First-principles data

Calculations on S diffusion along the Ir(111)/Ti-terminated TiN(111) coincidence interface (16:13 heterointerface supercell, azimuthal angle 13.9°, misfit strain of 0.8% and 0.8% accommodated in TiN) with PBEsol (remark: the same calculation in r2SCAN missed its lab check; an idealized interface) yield a segregation energy from the Ir lattice interior, most stable bulk site as reference (negative = stable segregation) of -1.08 eV.
With harmonic transition-state theory on rev-vdW-DF2, we obtain for the reaction AlCl3* → AlCl2* + Cl* on Al/Sc-terminated Al3Sc(111) precovered with 10.3 Sc per nm² (1.16 nm² cell) (remark: this method missed its lab check on clean surfaces' barriers; the program warned about an electronic state; an adsorbed state may be short-lived; it may split as it lands; the surface itself rearranges; may be too fast, as any rise to the separated fragments isn't counted) a decadic logarithm of the forward rate coefficient in s⁻¹ at 200 °C of 11.0, a decadic logarithm of the forward rate coefficient in s⁻¹ at 300 °C of 11.3 and a decadic logarithm of the forward rate coefficient in s⁻¹ at 400 °C of 11.6.